r2SCAN on r2SCAN+rVV10 geometries run on dehydrated a-SiO₂ (strained, exposed Si sites, 1.4 free OH nm⁻²), reacted NF3 (split into FNO (with O from the slab, with no bond to the surface) and 2 × F (on Si)), coverage 0.69 per nm² (remark: one small patch, and a learned potential made the glass; the surface is metastable, as it has a lower form; other products may be lower) finished: vacuum level with the adsorbate relative to that of the adsorbate-free surface = -0.03 eV